Computed values

DFT (r2SCAN) predicts that a freestanding sheet of Cd₂AsBr (remark: doubtful) has a CBM depth below vacuum of 4.40 eV.
PBEsol+D3+SOC gives a sheet of InSbTe3 (+1.5% biaxial strain in its plane) (remark: doubtful) a CBM depth below vacuum of 4.60 eV.
DFT (PBE) predicts that a freestanding sheet of ordered Sb₂S₁.₅Se₁.₅ (remark: doubtful) has a CBM depth below vacuum of 4.55 eV.
DFT (PBEsol) gives a freestanding sheet of MoSSe (uniaxial ΔL/L0 = +0.5% along the in-plane direction orthogonal to a shortest lattice vector) (remark: doubtful) a CBM depth below vacuum of 4.40 eV.
DFT (PBEsol) gives a freestanding sheet of As₄P₃Br₃ (uniaxial strain εxx = +2.4%, x ∥ shortest lattice vector) (remark: doubtful) a CBM depth below vacuum of 4.74 eV.
DFT (PBEsol) gives a freestanding sheet of BiSnSbTe₄ a CBM depth below vacuum of 4.37 eV.
PBE0@PBE predicts that a freestanding sheet of ordered In₀.₅Ga₀.₅Te has a CBM depth below vacuum of 3.38 eV.
DFT (PBE) gives a sheet of W2Mo2S7Se (+2% biaxial strain in its plane) (remark: doubtful) a CBM depth below vacuum of 4.29 eV.
HSE06@PBE predicts that a freestanding sheet of lithium hexachloroniobate has a CBM depth below vacuum of 4.57 eV.
HSE06@PBE gives a freestanding sheet of SnPbI₄ a CBM depth below vacuum of 3.74 eV.
rSCAN gives a freestanding sheet of SnSSe (remark: doubtful) a CBM depth below vacuum of 5.42 eV.
DFT (PBEsol) predicts that a sheet of HfW2S3Se3 (+1% biaxial strain in its plane) (remark: doubtful) has a CBM depth below vacuum of 5.40 eV.
revTPSS gives a freestanding sheet of ordered W₀.₅Mo₀.₅Te₂ (biaxial in-plane strain ε = +2.4%) a CBM depth below vacuum of 3.96 eV.
AM05 predicts that a freestanding sheet of ordered Cd₀.₇₅Zn₀.₂₅Br₂ has a CBM depth below vacuum of 3.28 eV.
rev-vdW-DF2 predicts that a freestanding sheet of cadmium selenide has a CBM depth below vacuum of 4.84 eV.
DFT (PBEsol) predicts that a freestanding sheet of InGaSb₂Te₆ (remark: doubtful) has a CBM depth below vacuum of 4.68 eV.